Simulation summary

benzotriazole adsorbed on Mo(110), with half a layer of O in threefold hollows (2×1), adsorbed as the whole molecule, 0.89 per square nanometre by rev-vdW-DF2 (remark: not checked against measurements) => adsorption energy (negative if bound) -1.99 eV
bixbyite In2O3, beryllium-on-indium substitution, C2-symmetric In site, charge -1, Be relaxed off the site, no free-carrier scattering, 1e20 defects/cm³, 300 K, relaxation-time approximation by PBEsol (partly with r²SCAN force constants) + T-matrix and Boltzmann transport (remark: the same calculation in r2SCAN missed its lab check on dopants that give free carriers; the defect's scattering is probably a little low) => phonon frequency (below which 50% of the heat is carried) 1.3 THz, phonon mean free path (below which 50% of the heat is carried) 120 nm
non-crystalline In–Ga–Zn oxide with [In]:[Ga]:[Zn] = 1:2:1, Ga atom (bonded to 4 O at 1.85 to 1.87 Å), pristine structure from quench run 4 by r2SCAN (remark: such values missed their lab check; a learned potential made the glass) => quadrupole coupling C_Q of ⁷¹Ga 8.0 MHz, field-gradient asymmetry η 0.46
Cu2O(100) with 5.6 bridging OH/nm² (model of native copper oxide), reaction Hf(NMe2)4 → Hf(NMe2)3* + NMe2* (Hf(NMe2)4 = tetrakis(dimethylamido)hafnium) at a full inhibitor layer of 3-hexyne (bound by hexyne + H* → C6H11*; 2.8 per nm²), less one molecule per cell,, 1.43 nm² slab cell, gas phase at 10 Pa by transition-state theory on HSE06-D3(BJ)//r²SCAN+rVV10 (remark: not checked against measurements; an unconfirmed saddle; with estimated vibrations) => log10 of the rate constant of the reaction from the adsorbed state in s⁻¹ (250 °C) -4.5
OH on amorphous SiO2 with fluorine at 4.1 per nm², adsorbed as the whole molecule, 0.69 per square nanometre by r²SCAN+rVV10 (remark: one small patch, and a learned potential made the glass; the surface is metastable, as it has a lower form) => deformation energy of the surface 0.92 eV, deformation energy of the adsorbate 0.00 eV, interaction energy of the deformed adsorbate and surface -1.43 eV, nonlocal dispersion term of the adsorption energy -0.13 eV, zero-point energy change on adsorption 0.14 eV, highest harmonic wavenumber of the adsorbate 3691 cm-1
a-SiCN:H (21 at.% H, Si46N32C26H28), reaction Si-C + NH3 → Si-NH2 + H-C of one molecule with one Si-C bond, one bond chosen for product stability, 1.91 Å long, coordination 2 N + 2 C at the attacked Si and 1 H + 3 Si at the leaving C, angles to the bond at that C 84°, 114°, 122° by r²SCAN+rVV10 (remark: the glass is a bond-switching model; this glass's gap and easiest reactions may be those of defects) => zero-point correction to the energy of the molecule beside the bond before it reacts (relative to the free gas and the empty glass) 0.16 eV, zero-point correction to the transition-state energy (relative to the free gas and the empty glass) 0.08 eV, zero-point correction to the reaction energy (from the free gas and the empty glass) 0.16 eV
Ru substituting for one Ta atom at a depth of 1.2 Å in Si-terminated TaSi2(10-12) by rev-vdW-DF2 (remark: this method missed its lab check on pure metals) => substitution energy (Ru taken from solid Ru, Ta returned to solid Ta) 0.07 eV, segregation energy (from the like site 4.2 Å deep, negative if this site is favored) -0.65 eV
neutral Br atom interacting with a neutral Tl atom in vacuum, lowest state found, head-on (180° c.m. scattering), c.m. energies by scalar-relativistic Hartree-Fock (remark: not checked against measurements; lacks spin-orbit coupling, which matters here) => distance of closest approach (at 1 eV) 2.017 Å, distance of closest approach (at 3 eV) 1.926 Å, distance of closest approach (at 10 eV) 1.738 Å, distance of closest approach (at 30 eV) 1.498 Å, distance of closest approach (at 100 eV) 1.208 Å
amorphous Si40C44H60 (SiC:H, [H] = 42 at.%), one NO molecule, static geometry at the minimum-energy site of one simulation cell, centre 2.18 Å from the closest atom of the guest-free glass, closest contact O···H = 1.96 Å by r²SCAN+rVV10 (remark: the glass is a bond-switching model; the search can miss sites where the gas takes an electron or reacts) => harmonic wavenumber of the guest with the glass held still (highest mode) 1870 cm-1, harmonic wavenumber of the guest with the glass held still (2nd highest mode) 290 cm-1, harmonic wavenumber of the guest with the glass held still (3rd highest mode) 210 cm-1, harmonic wavenumber of the guest with the glass held still (4th highest mode) 160 cm-1, harmonic wavenumber of the guest with the glass held still (5th highest mode) 120 cm-1, harmonic wavenumber of the guest with the glass held still (6th highest mode) 90 cm-1
the reaction Co(Cp)* → Co* + (Cp)* on Si-terminated CoSi2(111) by optB88-vdW//rev-vdW-DF2 (remark: the same calculation in rev-vdW-DF2 missed its lab check) => activation barrier from the adsorbed reactant 1.29 eV
gaseous Hf(SH)2, name: bis(sulfanyl)hafnium by ωB97X-D3(BJ) => Hirshfeld charge on the Hf atom 0.35 e, Hirshfeld charge on each sulfanyl ligand -0.18 e
cleavage of the Ge-H bond in GeH(GeH3)(OH)-H (Ge cluster model) by aqueous OH⁻, associative attack at 1 molar etchant, with 3 more water molecules included explicitly by ωB97M-V/SMD//B3LYP-D4 (remark: this method missed its lab check) => electronic energy of the product complex relative to the separated reactants -39.9 kJ/mol
3C-SiC (space group F-43m), bromine-on-carbon substitution by G0W0 from r²SCAN + r²SCAN relaxation energies (remark: an unsure finite-size correction; not converged with the cell's size; not checked against measurements) => transition level above valence band (+3/+2) 1.43 eV
alpha-GaN, arsenic-on-nitrogen substitution, charge +1, spin 1/2, about C1 symmetry, nucleus: N with 4 Ga at 1.91 to 1.97 Å, 3.23 Å from the atom with the most spin by r²SCAN on HSE06 geometries (remark: in a test radical the isotropic part was over 25% off the all-electron value) => isotropic ¹⁴N hyperfine coupling a 9.61 MHz, axial ¹⁴N hyperfine coupling b (A∥ = a + 2b) 4.96 MHz
Ir self-diffusion along the Σ5 (001) twist grain boundary in fcc Ir by r2SCAN (remark: this method missed its lab check) => formation energy of the Ir vacancy 1.12 eV
amorphous InGaZnO4, O atom (bonded to 1 In, 1 Ga and 1 Zn; 3.10 Å from the defect) at an O vacancy (charge 0; the missing O was bonded to 2 Ga and 1 Zn; nearest metals Ga at 1.3 Å, Zn at 1.9 Å, Ga at 2.5 Å, Ga at 3.1 Å and Zn at 3.4 Å) by HSE06 on r²SCAN geometries (remark: such values missed their lab check; a learned potential made the glass) => quadrupole coupling C_Q of ¹⁷O 4.46 MHz